Calculated properties

Task: estimate the PBEsol result for CrCdO₆I (P3̄1c) (moments aligned ferromagnetically).
Answer: ΔHf -1.09 eV atom⁻¹

Q: What does r2SCAN give for Ba₂MnMoO₆ (P4/mmm)?
A: The ΔHf is -2.66 eV atom⁻¹.

Task: estimate the PBEsol result for Ba₂YLuAu₂Te₆ (C2/m).
Answer: ΔHf -1.22 eV atom⁻¹

Q: What does r2SCAN give for LuMnAl (Imma) (remark: doubtful: it includes the strain energy of another functional's geometry)?
A: The ΔHf is -0.36 eV atom⁻¹.